compound	space group	system	theory	remark	isotropic HFCC of ²⁹Si [MHz]	b(²⁹Si) (A∥ = a + 2b) [MHz]
low quartz (SiO₂)	-	O vacancy neighboring C on the Si site, charge -1, spin 1/2, about C1 symmetry, nucleus: Si with 4 O at 1.60 to 1.64 Å, 2.78 Å from the atom with the most spin	DD-PBE0 on HSE06 geometries	the isotropic part lacks core polarization	-54.0	-3.45
β-Si3N4	P63/m	Fe on Si's site, charge 0, spin 2, about Cs symmetry, nucleus: Si with 4 N at 1.73 Å, 3.05 Å from the atom with the most spin	DD-PBE0 on HSE06 geometries	the ground state is unsure; the isotropic part lacks core polarization	-3.52	-0.59